Simulation summary

| Compound | Space group | Case | Functional | Remark | Result |
|---|---|---|---|---|---|
| titanium selenide Ti5Se8 | #12 | sulfur incorporated on the selenium sublattice (site 3 of 3), substituted fraction x = 1/16 | r2SCAN+SOC | doubtful: it includes the strain energy of another functional's geometry | energy of substitution -0.4 eV |
| ordered PbSnSe0.5Te1.5 | #12 | chlorine incorporated on the tellurium sublattice (next to 4 Pb and 2 Sn), dopant: Cl, 8.33% | r²SCAN | - | unit-cell parameter a 14.94 Å; length of lattice vector b 4.480 Å; cell parameter along the c axis 7.817 Å; average bond length at the dopant site (6 nearest neighbors) 3.252 Å; relative change in mean atomic volume -0.043 % |
| tin bismuth selenide Sn5BiSe6 | #12 | - | r2SCAN+SOC | doubtful: it includes the strain energy of another functional's geometry | heat of formation -0.3 eV per atom |
| Sb7PS12 | #6 | - | r2SCAN+D3(BJ) | - | ρ 4.386 g/cc; mean nearest-neighbour distance 2.455 Å; unit-cell parameter a 11.20 Å; length of lattice vector b 3.772 Å; cell parameter along the c axis 11.37 Å; β (conventional cell) 90.33 ° |
| Co4Zn intermetallic | #87 | (101)-oriented surface, 8.9 Å slab | HISS | - | theoretical band gap 0.0 eV |
| Hf4GeSi | I422 | (100) surface, 13.1 Å film | r²SCAN | - | mean nearest-neighbour distance 2.709 Å; distance between the top and bottom atomic planes of the slab 11.57 Å; min. internuclear distance 2.613 Å |
| Ag3PSe4 | Pmn21 | Mo substituting for Ag (site 2 of 2), 1 in 12 | AM05 | - | theoretical HOMO-LUMO energy gap ΔE_HL 0.000 eV |
| Ni2SiO4 | #227 | carbon incorporated on the silicon sublattice, substituted fraction x = 1/4 | r2SCAN+rVV10 | - | total spin moment per cell 16 μB; largest single-site spin moment (m_max) 1.670 μB |
| Ag7Sn intermetallic | #225 | neutral tin-on-silver antisite defect (next to 10 Ag and 2 Sn), 32-atom host supercell | r²SCAN | - | D(E) averaged from about 0.4 eV below to about 0.4 eV above E_F 0.276 states/eV per atom |
| TiMoSi | P-62m | - | PET-OMat-S (machine-learned potential) | without LO-TO splitting | highest Γ-point phonon frequency 439 cm^-1 |
| V2Sn intermetallic | #139 | (101)-oriented surface, 6.1 Å slab | r²SCAN | - | D(E) averaged from about 0.2 eV below to about 0.2 eV above E_F 0.885 states/eV per atom |
| AlB2N3 | Pm | - | M08-HX | - | theoretical widest band gap in the vicinity of the Fermi level 7.240 eV; theoretical HOMO-LUMO energy gap ΔE_HL 7.240 eV |
| YNi2Cu intermetallic | #166 | (11-20)-oriented surface, 4.0 Å slab | SOGGA | - | D(E) averaged from about 0.2 eV below to about 0.2 eV above E_F 0.776 states/eV per atom |
| CaAuAs | P-6m2 | (11-20) surface, 19.5 Å film | r2SCAN+rVV10+SOC | - | D(E) averaged from about 0.2 eV below to about 0.2 eV above E_F 0.229 states/eV per atom |
| potassium plutonium chloride K2PuCl6 | #12 | - | LDA+U | - | largest single-site spin moment (m_max) 3.999 μB |
| lanthanum gold silver germanide LaAuAgGe2 | #119 | (100)-oriented surface, 4.4 Å slab | HSE06 | - | theoretical band gap 0.0 eV |
| CaYZn10 | Pmmm | neutral Ca interstitial, 24-atom cell, from the pure elements | MACE-MPA-0 (machine-learned potential) | - | defect formation enthalpy ΔH_f 2.3 eV |
| MgPd2Ag6 intermetallic | #12 | - | EAM (force field) | - | VRH shear modulus G 29.23 GPa; modulus of elasticity (Hill average) 79.96 GPa; isotropic Poisson ratio (VRH) 0.368; aggregate compressional wave velocity V_P 3.810 km/s; isotropic aggregate V_S 1.742 km/s; Debye temperature Θ_D from the average sound velocity 227.6 K |
| Mg5HfAg4 intermetallic | #123 | (110)-oriented surface, 8.9 Å slab | r²SCAN | - | WF 3.9 eV |
| ordered CdS0.5Te0.5 | #31 | neutral copper interstitial, 32-atom cell, chemical potentials of the pure elements | r²SCAN | - | defect formation enthalpy ΔH_f 2.0 eV |
| wurtzite-derived ZnSiN2 | - | iron incorporated on the silicon sublattice, substituted fraction x = 1/8 | HSE06 | - | theoretical widest band gap in the vicinity of the Fermi level 1.954 eV; theoretical HOMO-LUMO energy gap ΔE_HL 1.001 eV; total spin moment per cell 4 μB; largest single-site spin moment (m_max) 3.386 μB |
| K2RbTeH | #123 | bismuth incorporated on the tellurium sublattice, substituted fraction x = 1/8 | PBEsol+D3(BJ) | - | theoretical widest band gap in the vicinity of the Fermi level 1.924 eV; theoretical HOMO-LUMO energy gap ΔE_HL 0.000 eV |
| Sc5Au4In intermetallic | #123 | - | HSE06 | - | D(E) averaged from about 0.2 eV below to about 0.2 eV above E_F 0.464 states/eV per atom |
| ordered Cd0.875Zn0.125Se0.625Te0.375 | #156 | neutral cadmium vacancy (site 5 of 7), 48-atom host supercell | CAM-B3LYP | doubtful | theoretical widest band gap in the vicinity of the Fermi level 1.240 eV; total spin moment per cell 0.000 μB |
| tetradymite-type Sb2SeTe2 | R-3m | Ti substituting for Sb, 1 in 14 | LDA | doubtful: it includes the strain energy of another functional's geometry | energy of substitution -1.4 eV |
| copper germanide Cu3Ge | #194 | - | r²SCAN | - | D(E) averaged from about 0.4 eV below to about 0.4 eV above E_F 0.262 states/eV per atom |
| CoCu8 | I4/mmm | (001) surface, 5.3 Å film | HSE06 | - | magnetic moment per atom 0.2 μ_B/atom |
| Hf6ZnSn2 intermetallic | #189 | - | r²SCAN | - | D(E) averaged from about 0.2 eV below to about 0.2 eV above E_F 0.698 states/eV per atom |
| Co2NiCu2 intermetallic | #107 | - | r²SCAN | - | D(E) averaged from about 0.2 eV below to about 0.2 eV above E_F 0.705 states/eV per atom; spin polarization near E_F -58.19 %; largest single-site spin moment (m_max) 1.896 μB |
| CuS2C2O6F6 | #2 | - | rVV10 | - | hole effective mass (harmonic mean over directions) 3.821 m0; largest single-site spin moment (m_max) 0.680 μB |
| ordered Cd0.75Zn0.25S0.75Se0.25 | #38 | neutral cadmium interstitial, 32-atom host supercell | HSE06 | - | max. displacement of host atoms 1.607 Å |
| Mg3PtPd2 | P4/mmm | (101) surface, 11.5 Å film | HSE06 | - | theoretical band gap 0.0 eV |